First-principles data

When an interstitial F atom neighboring an interstitial F atom (F(i)–F(i)) in InGaZnO4 in No. 10 (Ga and Zn ordered in rows, charge -2, on the O site with 2 Ga at 1.90 Å and 2 Zn at 1.99 to 2.34 Å, atom: F with 2 Ga at 1.91 to 1.96 Å, 1 Zn at 2.23 Å and 3 O at 2.41 to 2.46 Å, part of the defect) is calculated with HSE06 ΔSCF on r2SCAN geometries (remark: such values missed their lab check, which had only other elements), the F 1s core-level shift with respect to F_O in the +1 charge state is -1.92 eV.